Computed values

Q: What does DFT (r2SCAN) give for TiNb4N14 (space group Cmmm)?
A: The magnetic moment is 0.00 μB/atom.

Q: What does r2SCAN+rVV10 give for MoSe2 (space group P31m)?
A: The magnetic moment is 0.00 μB/atom.

Task: estimate the DFT (r2SCAN) result for YAg3S2Cl2 (space group R-3m).
Answer: magnetic moment 0.00 μB/atom

Task: estimate the r2SCAN+U result for Ti4GeV2O15 (space group C2/c).
Answer: magnetic moment 0.00 μB/atom